Computed values

Crystal & Symmetry & Case & Method & Remark & Surface energy per unit area [J/m²] \\
\hline
SnXe7I8F56 & C2/m & (130) surface & r2SCAN+rVV10 & perhaps lowered by a distortion & 0.14 \\